DFT results

Q: What does DFT (r2SCAN) give for Ba2SnTeS6 (Pmn21, no. 31)?
A: The conduction-band effective mass is 0.62 m₀.

Task: estimate the DFT (LDA) result for sodium peroxide (NaO) (Cmce, no. 64).
Answer: conduction-band effective mass 0.96 m₀

Q: What does DFT (r2SCAN) give for the rubidium potassium copper phosphide RbK2Cu3P2 (R-3m, no. 166) (+1.5% [11-20] uniaxial strain) (remark: doubtful)?
A: The conduction-band effective mass is 0.41 m₀.

Task: estimate the HLE17 result for the yttrium gallium oxide Y3GaO6 (Cmc21, no. 36) (pressure: 10 GPa).
Answer: conduction-band effective mass 0.64 m₀

Q: What does rev-vdW-DF2 give for C3H6Cl6Si3 (P-1) (at 2 GPa) (remark: doubtful)?
A: The conduction-band effective mass is 2.10 m₀.

Q: What does vdW-DF-cx give for tetradymite-type Bi2Se2Te ((11-20) in-plane biaxial strain of +3%)?
A: The conduction-band effective mass is 0.14 m₀.

Q: What does DFT (r2SCAN) give for the Y-Co-Zn compound YCoZn4 (F-43m, no. 216) (remark: doubtful: the gap is so narrow that the bands may be inverted)?
A: The conduction-band effective mass is 0.77 m₀.

Task: estimate the DFT (PBEsol) result for HfVO4 (C2/m) (+2.4% biaxial strain in the (001) plane, other dimensions held) (remark: doubtful).
Answer: conduction-band effective mass 2.59 m₀